Simulation summary

We ran r²SCAN on InZrPd2 in Fm-3m and found that its interband ε2 (3 eV) is 11 and its interband ε2 (5 eV) is 11. We ran r²SCAN on Co3W in P-6m2 and found that its interband ε2 (3 eV) is 21 and its interband ε2 (5 eV) is 7.5.